DFT results

crystal; symmetry; system; functional; remark; result
Zr₂VCN₂; Cm; -; PET-OMat-S (machine-learned potential); -; "VRH shear modulus G 96.93 GPa; isotropic Young's modulus in the Voigt–Reuss–Hill (VRH) scheme 253.4 GPa; Poisson's ratio ν_H in the Hill approximation 0.307; isotropic aggregate V_P 7.295 km/s; polycrystalline shear wave velocity 3.849 km/s; θ_D from the mean sound velocity 566.5 K"
CaMgZn₂In; I4̄m2; lattice parameters set to CaMgZn₂Al values; HSE03; without LO-TO splitting; highest optical phonon frequency at Γ 251 cm-1